Formula	System	Functional	Remark	Result
hydroxylated (101) face of α-cristobalite SiO2 with 4.9 OH nm⁻² present as single silanols	loss peak (mostly the O-H stretch of OH bonded to Hf; the lower in wavenumber of 2 such) in the infrared difference spectrum (after less before, reacting groups only, field normal to the surface, 20 cm-1 line width) of the step Hf-O-H* + ZnEt2 → Hf-O-ZnEt* + C2H6 (earlier: HfCl4 binds at O-H and loses Cl as HCl, then H2O replaces the grafted group's Cl with OH, releasing HCl (three times)), computational cell 1.6 nm² in area	r²SCAN+rVV10	such values missed their lab check in r2SCAN+rVV10; the product may have lower forms	harmonic normal-mode frequency 3803 1/cm
chlorine-terminated germanium (111) with one chlorine atom on every surface atom	band of the Ge-Cl stretch of Cl bonded to Ge (9 modes per cell), computational cell 1.2 nm² in area	r²SCAN+rVV10	-	intensity-weighted band center in the harmonic approximation 434 1/cm
hydroxylated monoclinic HfO2(-111), with 2.3 terminal OH and 2.3 bridging OH per nm²	band of the rock of CH2 bonded to C and Ga (3 modes per cell) at the reacting site after the step O-H* + GaEt3 → O-GaEt2* + C2H6, 1.3 nm² cell	rev-vdW-DF2	such values missed their lab check in r2SCAN+rVV10; the product may have lower forms	intensity-weighted band center in the harmonic approximation 625 1/cm
β-Si3N4(0001) with 6.0 OH and 6.0 NH per nm²	band of the bend of NH bonded to two Si (mixed with the torsion of OH bonded to Si; the lower in wavenumber of 2 such; one mode per cell) at the reacting site before the step O-H* + Hf(NMe2)4 → O-Hf(NMe2)3* + HNMe2, 1.5 nm² cell	r²SCAN+rVV10	such values missed their lab check in r2SCAN+rVV10	harmonic normal-mode frequency 814 1/cm; harmonic frequency of the deuterated isotopologue (D replacing H) 597 1/cm